DFT results

1T-tantalum diselenide (P-3m1) / BEEF-vdW / density of states N(E) averaged over approximately E_F ± 0.4 eV 0.500 states/eV per atom / shear modulus (VRH average) 16.67 GPa / Young's modulus (Voigt–Reuss–Hill average) 39.03 GPa / single-crystal elastic constant C11 115.7 GPa / single-crystal elastic constant C12 17.97 GPa / single-crystal elastic constant C13 0.10 GPa
Pt5Pb (Cmmm) / PBEsol / density of states N(E) averaged over approximately E_F ± 0.4 eV 0.862 states/eV per atom
Hf2O (P-3m1) / HSE06 / density of states N(E) averaged over approximately E_F ± 0.4 eV 0.185 states/eV per atom
Co3IrNbTa (R3m) / BEEF-vdW / density of states N(E) averaged over approximately E_F ± 0.4 eV 1.337 states/eV per atom / electron spin polarization in an energy window around E_F -21.83 % / highest spin magnetic moment among all atomic sites 0.963 μ_B
Ba2BiCuPtSb (P-6m2), (1,1) superlattice / BLYP / density of states N(E) averaged over approximately E_F ± 0.4 eV 0.449 states/eV per atom
Al2PBi (R-3m) / r²SCAN / density of states N(E) averaged over approximately E_F ± 0.4 eV 0.366 states/eV per atom
Fe3Pd2Pt2Ni (I4mm), 1 + 1 superlattice / HSE12 (remark: doubtful: the cells may be in different spin or electronic states, so their differences needn't come from the stated change) / density of states N(E) averaged over approximately E_F ± 0.4 eV 0.211 states/eV per atom / electron spin polarization in an energy window around E_F -5.75 % / highest spin magnetic moment among all atomic sites 3.713 μ_B
YNi2SiGe (Pma2), 2 + 2 superlattice / r²SCAN / density of states N(E) averaged over approximately E_F ± 0.4 eV 0.497 states/eV per atom
MgLaCu2 (P63/mmc) / TM / density of states N(E) averaged over approximately E_F ± 0.4 eV 0.698 states/eV per atom
CaGaPd2Sr (C2), (1,1) superlattice / r2SCAN+D3(BJ) / density of states N(E) averaged over approximately E_F ± 0.4 eV 0.451 states/eV per atom
FeHfNiZr (Amm2) / PBEsol / density of states N(E) averaged over approximately E_F ± 0.4 eV 0.931 states/eV per atom
Bi2NiSn (P3m1) / LDA / density of states N(E) averaged over approximately E_F ± 0.4 eV 0.633 states/eV per atom
LaAg2Al2 (I4/mmm) / TM / density of states N(E) averaged over approximately E_F ± 0.4 eV 0.636 states/eV per atom
HfSnTe4 (P3m1), (1,1) superlattice / r²SCAN / density of states N(E) averaged over approximately E_F ± 0.4 eV 0.256 states/eV per atom
Hf3Ir2Ru4Zr3 (Pmma), (2,2) superlattice / v2-sregTM / density of states N(E) averaged over approximately E_F ± 0.4 eV 0.505 states/eV per atom
Ir4In3Pb3 (P2/m), 1 + 1 superlattice / OFR2 / density of states N(E) averaged over approximately E_F ± 0.4 eV 0.449 states/eV per atom